* gas-phase reaction RuI3 → RuI2 + I: optB88-vdW//PBE0-D3(BJ) (remark: not checked against measurements; spin-orbit coupling is treated only roughly) molar reaction enthalpy at 298 K 214.7 kJ mol⁻¹
* gas-phase ligand exchange Ru(EtCp)(dmpd) + Al(CH3)3 → Ru(dmpd)(CH3) + Al(EtCp)(CH3)2, dmpd: 2,4-dimethylpentadienyl: ωB97M-V//ωB97X-D3(BJ) (remark: not checked against measurements) ΔH of reaction at 298 K 246.9 kJ mol⁻¹, ΔG of reaction at 100 °C and 1 bar 236.4 kJ mol⁻¹, ΔG of reaction at 200 °C and 1 bar 233.3 kJ mol⁻¹, ΔG of reaction at 300 °C and 1 bar 230.1 kJ mol⁻¹, ΔG of reaction at 400 °C and 1 bar 226.9 kJ mol⁻¹
* gas-phase reaction Al(CH3CH(CH2)CH3)2(MeCp) → Al(CH3CH(CH2)CH3)(MeCp) + CH3CH(CH2)CH3: optB88-vdW//PBE0-D3(BJ) (remark: not checked against measurements) molar reaction enthalpy at 298 K 288.9 kJ mol⁻¹
* gas-phase reaction BMe2(NEt2) → BMe2(NHEt) + C2H4: r²SCAN-D4//PBE0-D3(BJ) (remark: not checked against measurements) enthalpy change of the reaction at 298 K 75.8 kJ mol⁻¹
* gas-phase reaction HfI4 + SiCl(OSiH3)3 → HfClI3 + SiI(OSiH3)3, second reactant: a molecular model of a chloride; surface modeled: silica: ωB97M-V//ωB97X-D3(BJ) (remark: not checked against measurements) ΔH of reaction at 298 K 4.6 kJ mol⁻¹, ΔG of reaction at 100 °C and 1 bar 3.5 kJ mol⁻¹, ΔG of reaction at 200 °C and 1 bar 2.6 kJ mol⁻¹, ΔG of reaction at 300 °C and 1 bar 1.7 kJ mol⁻¹, ΔG of reaction at 400 °C and 1 bar 0.7 kJ mol⁻¹
* gas-phase reaction RhHF2 → RhF + HF: ωB97M(2)//PBE0-D3(BJ) (remark: not checked against measurements; spin-orbit coupling is treated only roughly; the program warned about an electronic state) enthalpy change of the reaction at 298 K 75.6 kJ mol⁻¹
* gas-phase reaction InMe3 + H2O → InMe2(OH) + CH4: CCSD(T)//PBE0-D3(BJ) (remark: not checked against measurements) enthalpy change of the reaction at 298 K -69.5 kJ mol⁻¹
* gas-phase reaction HMe-amd → CH3NHC(CH3)N + CH3, HMe-amd: N,N'-dimethylacetamidine: ωB97M-V//PBE0-D3(BJ) molar reaction enthalpy at 298 K 323.8 kJ mol⁻¹
* gas-phase reaction Al(C2H5)2(CH3) → Al(C2H5)2 + CH3: ωB97M(2)//PBE0-D3(BJ) (remark: not checked against measurements) molar reaction enthalpy at 298 K 350.4 kJ mol⁻¹
* gas-phase reaction Nb(NtBu)(OiPr)3 → Nb(NtBu)H(OiPr)2 + Me2CO: ωB97M(2)//PBE0-D3(BJ) (remark: not checked against measurements) enthalpy change of the reaction at 298 K 196.2 kJ mol⁻¹
* gas-phase reaction HfCl4 + HOSiH2OSiH2OH → Hf(OSiH2OSiH2OH)Cl3 + HCl, second reactant: a molecular model of a pair of neighbouring silanols; surface modeled: silica: PBE0-D3(BJ)//ωB97X-D3(BJ) (remark: not checked against measurements; the new group bends back onto the metal, which a surface may not allow) ΔH of reaction at 298 K -47.9 kJ mol⁻¹
* gas-phase reaction Ge(NMe2)4 + NH3 → Ge(NH2)(NMe2)3 + HNMe2: PBE0-D3(BJ) (remark: not checked against measurements) enthalpy change of the reaction at 298 K 2.9 kJ mol⁻¹, ΔS_rxn at 298 K and 1 bar 39 J/(mol K)
* gas-phase reaction Sc(Me-amd)3 → ScH(Me-amd)2 + CH3NC(CH3)NCH2, Me-amd: N,N'-dimethylacetamidinate: r²SCAN+rVV10//PBE0-D3(BJ) (remark: not checked against measurements) molar reaction enthalpy at 298 K 324.7 kJ mol⁻¹
* reaction of MoO2Br2 with HI to form MoO2BrI and HBr in the gas phase: ωB97M-V//ωB97X-D3(BJ) (remark: this method missed its lab check on transition metals' reaction enthalpies) ΔH of reaction at 298 K 5.8 kJ mol⁻¹, ΔG of reaction at 100 °C and 1 bar 3.9 kJ mol⁻¹, ΔG of reaction at 200 °C and 1 bar 3.5 kJ mol⁻¹, ΔG of reaction at 300 °C and 1 bar 3.1 kJ mol⁻¹, ΔG of reaction at 400 °C and 1 bar 2.6 kJ mol⁻¹
* gas-phase reaction TiI4 + H2S → TiI3(SH) + HI: r²SCAN-D4//PBE0-D3(BJ) (remark: not checked against measurements) enthalpy change of the reaction at 298 K 45.2 kJ mol⁻¹
* gas-phase reaction MoI3 + SiH4 → MoHI2 + SiH3I: CCSD(T)//PBE0-D3(BJ) (remark: not checked against measurements) enthalpy change of the reaction at 298 K 96.5 kJ mol⁻¹